DFT results

1. rock-salt MgO, Tc_Mg, charge 0, spin 1/2, about D4h symmetry, nucleus: Mg with 6 O at 2.09 to 2.12 Å, 2.99 Å from the atom with the most spin, mean of 4 alike: r2SCAN on HSE06 geometries ²⁵Mg quadrupolar coupling constant C_Q 0.96 MHz, net spin within the atom's Voronoi cell 0.003 electrons